Q: What does ωB97X-D3(BJ) give for gaseous Cr(CO)4(PF3) (name: tetracarbonyl(trifluorophosphine)chromium)?
A: The Hirshfeld charge q(Cr) is 0.22 e, the minimum Hirshfeld charge on a single CO ligand is -0.11 e, the max. signed Hirshfeld charge on one CO ligand is -0.04 e and the sum of Hirshfeld atomic charges over the PF₃ ligand is 0.01 e.